Simulation summary

crystal & system & functional & remark & Zn–O distance (attacked atom to leaving atom) [Å] & d(Zn–O) between the attacked atom and the O from the molecule [Å] & d(O_molecule–H_transferred) [Å] & distance between the leaving-group oxygen and the transferring hydrogen [Å] \\
\hline
amorphous-phase Zn$_{2}$SiO$_{4}$ & reaction Zn-O + H2O → Zn-OH + H-O of one molecule with one Zn-O bond, at one 1.88 Å bond picked for a low transition state, with the attacked Zn bonded to 5 O, and the leaving O to 1 Si and 1 Zn at an angle of 145° to the bond, in the product & r2SCAN+rVV10 & a learned potential made the glass; other bonds change too; the molecule falls apart with no barrier & 3.03 & 1.91 & 2.54 & 1.00 \\